crystal & space group & system & theory & remark & result \\
\hline
rutile SnO2 & P42/mnm & Cu migration by the interstitial mechanism, path: the lowest for long-range travel along one line, charge +2 & PBEsol & the supercell may bias an open shell's anisotropy; not checked against measurements & rate of change of the diffusion barrier with equibiaxial tensile strain in the (001) plane -16 meV/%; dE_m/dε (uniaxial stress ∥ [100], tensile ε > 0) -3 meV/% \\
monoclinic Ga2O3 & - & nickel hopping between interstitial positions, path: the lowest for long-range travel along one line, charge +1 & HSE06 & a rival form or path lies close; the supercell may bias an open shell's anisotropy; not checked against measurements & rate of change of the diffusion barrier with equibiaxial tensile strain in the (001) plane 1 meV/%; dE_m/dε (uniaxial stress ∥ [100], tensile ε > 0) -6 meV/% \\
periclase (MgO) & - & nitrogen hopping between interstitial positions, path: the lowest for long-range travel, charge +1 & PBEsol & the supercell may bias an open shell's anisotropy; not checked against measurements & minimum ∂Em/∂ε_biax over orientations, (001) plane, tensile strain positive -111 meV/%; rate of change of the diffusion barrier with equibiaxial tensile strain in the (001) plane, highest value over orientations 55 meV/%; minimum strain derivative of the migration barrier over orientations, uniaxial stress along [110] (tensile strain positive) -106 meV/%; largest (most positive) strain coefficient of the migration energy among orientations, under uniaxial tension along [110] 26 meV/% \\
4H-SiC & P63mc & Sn migration by the vacancy mechanism, path: the lowest for long-range travel within one plane, on Si's site, paired with a vacancy of Si, charge 0 & PBEsol & a rival form or path lies close; the supercell may bias an open shell's anisotropy; not checked against measurements & rate of change of the diffusion barrier with equibiaxial tensile strain in the (001) plane -335 meV/%; minimum strain derivative of the migration barrier over orientations, uniaxial stress along [100] (tensile strain positive) -194 meV/%; largest (most positive) strain coefficient of the migration energy among orientations, under uniaxial tension along [100] -27 meV/% \\
HfO2 & Pca21 & Ru migration by the interstitial mechanism, path: the lowest for long-range travel along one line, charge +1 & HSE06 & a rival form or path lies close; the supercell may bias an open shell's anisotropy; not checked against measurements & rate of change of the diffusion barrier with equibiaxial tensile strain in the (001) plane -65 meV/%; dE_m/dε (uniaxial stress ∥ [100], tensile ε > 0) -22 meV/% \\
wurtzite AlN & P63mc & Ta migration by the interstitial mechanism, path: the lowest for long-range travel within one plane, charge +2 & PBEsol & the supercell may bias an open shell's anisotropy; not checked against measurements & rate of change of the diffusion barrier with equibiaxial tensile strain in the (001) plane -30 meV/%; minimum strain derivative of the migration barrier over orientations, uniaxial stress along [100] (tensile strain positive) -76 meV/%; largest (most positive) strain coefficient of the migration energy among orientations, under uniaxial tension along [100] 42 meV/% \\
monoclinic InGaZnO4 & P2/m & iron hopping between interstitial positions, with its cations ordered, path: the lowest for long-range travel along one line, charge +2 & PBEsol & a rival form or path lies close; the supercell may bias an open shell's anisotropy; not checked against measurements & rate of change of the diffusion barrier with equibiaxial tensile strain in the (001) plane -24 meV/%; dE_m/dε (uniaxial stress ∥ [100], tensile ε > 0) -36 meV/% \\
alpha-BeO & - & diffusion of beryllium-site copper via beryllium vacancies, path: the lowest for long-range travel within one plane, charge -2 & HSE06 & a rival form or path lies close; the supercell may bias an open shell's anisotropy; not checked against measurements & rate of change of the diffusion barrier with equibiaxial tensile strain in the (001) plane -67 meV/%; minimum strain derivative of the migration barrier over orientations, uniaxial stress along [100] (tensile strain positive) -82 meV/%; largest (most positive) strain coefficient of the migration energy among orientations, under uniaxial tension along [100] 47 meV/% \\
rutile GeO2 & P42/mnm & manganese hopping between interstitial positions, path: the lowest for long-range travel along one line, charge +3 & PBEsol & the supercell may bias an open shell's anisotropy; not checked against measurements & rate of change of the diffusion barrier with equibiaxial tensile strain in the (001) plane -58 meV/%; dE_m/dε (uniaxial stress ∥ [100], tensile ε > 0) -14 meV/% \\
zincite (ZnO) & - & nitrogen hopping between interstitial positions, path: the lowest for long-range travel, charge +1 & PBEsol & a rival form or path lies close; the supercell may bias an open shell's anisotropy; not checked against measurements & rate of change of the diffusion barrier with equibiaxial tensile strain in the (001) plane 46 meV/%; minimum strain derivative of the migration barrier over orientations, uniaxial stress along [100] (tensile strain positive) 0 meV/%; largest (most positive) strain coefficient of the migration energy among orientations, under uniaxial tension along [100] 37 meV/% \\
low quartz (SiO2) & - & iron hopping between interstitial positions, path: the lowest for long-range travel along one line, charge +1 & r2SCAN & the supercell may bias an open shell's anisotropy; not checked against measurements & rate of change of the diffusion barrier with equibiaxial tensile strain in the (001) plane 13 meV/%; minimum strain derivative of the migration barrier over orientations, uniaxial stress along [100] (tensile strain positive) -12 meV/%; largest (most positive) strain coefficient of the migration energy among orientations, under uniaxial tension along [100] 35 meV/% \\